When antipolar orthorhombic (Pbca) ZrO2 with La on 6.25% of the cation sites and compensating vacancies on 1.56% of the O sites (clamped to the polar phase's (111) plane at +2% biaxial strain, in its own lowest orientation, one quasi-random Zr30La2O63 cell) is calculated with r2SCAN+rVV10, the mean La charge state from Bader partitioning, positive for electron loss is 2.15 e, the mean Zr charge state from Bader partitioning, positive for electron loss is 2.69 e and the mean O charge state from Bader partitioning, positive for electron loss is -1.35 e. When antipolar o-HfO$_2$ (Pbca) with 9.38% of cation sites occupied by La and 9.38% by P (σ = 0, single SQS configuration, Hf$_{26}$La$_3$P$_3$O$_{64}$) is calculated with r2SCAN+rVV10, the mean La charge state from Bader partitioning, positive for electron loss is 2.16 e, the mean Hf charge state from Bader partitioning, positive for electron loss is 2.72 e, the mean P charge state from Bader partitioning, positive for electron loss is 3.77 e and the mean O charge state from Bader partitioning, positive for electron loss is -1.38 e.